{"compound": "Ni₄MnO₅", "space_group": "P6₃/mmc", "method": "r2SCAN linear response", "Curie-Weiss temperature from linear response [K]": -792}
{"compound": "D019 Co3Pt", "space_group": "P63/mmc", "system": "transition: Curie", "method": "PBE linear response", "Curie-Weiss temperature from linear response [K]": 1920}
{"compound": "K₂Mn₅O₁₀", "space_group": "C2/m", "system": "transition: Curie", "method": "PBE+U linear response", "Curie-Weiss temperature from linear response [K]": 224, "spin-wave bandwidth (linear response) [meV]": 69, "linear-response spin-wave stiffness constant [meV Å²]": 63}
{"compound": "FeNiPt₂", "space_group": "P4/mmm", "system": "transition: Curie", "method": "PBE linear response", "Curie-Weiss temperature from linear response [K]": 50}
{"compound": "diiron trioxide", "space_group": "Pnnm", "system": "transition: Néel", "method": "PBE+U linear response", "Curie-Weiss temperature from linear response [K]": -1265, "spin-wave bandwidth (linear response) [meV]": 124, "spin-wave velocity v_sw from linear-response theory [km/s]": 42.4, "expt.": "Fe2O3 (hematite, R-3c): Curie-Weiss temperature = -2940 K"}
{"compound": "Sr₂Fe₄Cr₂O₁₁", "space_group": "C2", "system": "transition: Néel", "method": "r2SCAN linear response", "Curie-Weiss temperature from linear response [K]": -1162}
{"compound": "full-Heusler Rh₂MnSi", "system": "transition: Curie", "method": "PBE linear response", "Curie-Weiss temperature from linear response [K]": 479, "spin-wave bandwidth (linear response) [meV]": 63, "linear-response spin-wave stiffness constant [meV Å²]": 219}
{"compound": "RbNiFeF₆", "space_group": "F4̄3m", "system": "transition: Curie", "method": "r2SCAN linear response", "Curie-Weiss temperature from linear response [K]": -287, "spin-wave bandwidth (linear response) [meV]": 131, "linear-response spin-wave stiffness constant [meV Å²]": 438}
{"compound": "CsRbNi2I6", "space_group": "P63/mmc", "system": "transition: Néel", "method": "r2SCAN linear response", "Curie-Weiss temperature from linear response [K]": -463, "spin-wave bandwidth (linear response) [meV]": 124, "spin-wave velocity v_sw from linear-response theory [km/s]": 58.0}
{"compound": "Mn₃Ni₈Cu₂Ga₃", "space_group": "Pmmm", "system": "transition: Curie", "method": "PBE linear response", "Curie-Weiss temperature from linear response [K]": 486, "spin-wave bandwidth (linear response) [meV]": 89, "linear-response spin-wave stiffness constant [meV Å²]": 337}
{"compound": "Cu₂FeO₄", "space_group": "I4₁/amd", "system": "transition: Curie", "method": "PBE linear response", "Curie-Weiss temperature from linear response [K]": 1235, "spin-wave bandwidth (linear response) [meV]": 387}
{"compound": "RbMnF₄", "space_group": "C2/c", "system": "transition: Curie", "method": "PBE+U linear response", "Curie-Weiss temperature from linear response [K]": 99, "spin-wave bandwidth (linear response) [meV]": 26, "expt.": "RbMnF4 (P21/c): Curie-Weiss temperature = -7 K (powder, magnetic susceptibility)"}
{"compound": "RbRuBr₆", "space_group": "R3̄m", "system": "transition: Néel", "method": "r2SCAN linear response", "Curie-Weiss temperature from linear response [K]": -116, "spin-wave bandwidth (linear response) [meV]": 21, "spin-wave velocity v_sw from linear-response theory [km/s]": 9.8}
{"compound": "Mn2Fe2Se5", "space_group": "Cm", "system": "transition: Curie", "method": "r2SCAN linear response", "Curie-Weiss temperature from linear response [K]": -2008}
{"compound": "W₂MoO₆", "space_group": "P4₂/mnm", "system": "transition: Curie", "method": "PBE+U linear response", "Curie-Weiss temperature from linear response [K]": 376, "spin-wave bandwidth (linear response) [meV]": 366}
{"compound": "Ca₃MnAsF₅", "space_group": "P4/nmm", "system": "transition: Néel", "method": "r2SCAN linear response", "Curie-Weiss temperature from linear response [K]": -2905}